Simulation summary

Formula, Symmetry, System, Functional, Remark, Result
ordered Mg7In0.5Ga0.5, P4/mmm, "Al at the Ga position, substitution level 1/4", r2SCAN+SOC, doubtful: it includes the strain energy of another functional's geometry, substitution energy 0.3 eV
L12 AgCu3, Pm-3m, "(111) face, t_film = 8.6 Å", PBEsol, -, work function 4.8 eV
GaIn2N3, Cc, -, HSE06, -, onset of strong absorption (10 per μm) 2.432 eV; reflectance at 589 nm 19.56 %; refractive index at 589 nm 2.529; extinction coefficient at 589 nm 0.349; refractive index at 193 nm 2.497; extinction coefficient at 193 nm 1.066
ordered In0.25Ga0.5Al0.25As, Pmm2, "neutral Ga monovacancy (site 1 of 2), 32-atom supercell", LDA, doubtful, net spin moment of the cell 0.000 μB; largest spin moment on one atom 0.000 μB
CoNi2Te2, Ibam, -, r2SCAN+rVV10, -, density of states within about 0.2 eV of the Fermi level 0.507 states/eV per atom
RhCo2Al3, P4/mmm, "(110) face, t_film = 4.1 Å", HSE06, doubtful: it includes the strain energy of another functional's geometry, surface energy 1.9 J/m2
MnCo2Sn, Fm-3m, "Pt at the Sn position, substitution level 1/8", r2SCAN, -, substitution energy 0.0 eV
Pd2Cd, P-1, -, r2SCAN, -, lattice constant a 4.176 Å; lattice constant b 4.750 Å; lattice constant c 5.597 Å; density 11.08 g/cm³; mean distance to the nearest neighbour 2.766 Å; mean distance from Cd to its 12 nearest neighbours 2.860 Å